DFT results

Fe3Pd5 [#65], alternating spin-up and spin-down (100) planes; LAK (remark: doubtful: it includes the strain energy of another functional's geometry); relative energy vs. the run started from ferromagnetic order: 64.04 meV per Fe atom
Fe12GaGe3 [#44], ISPIN = 1; SOGGA (remark: doubtful: it includes the strain energy of another functional's geometry); relative energy vs. the run started from ferromagnetic order: 240.2 meV per Fe atom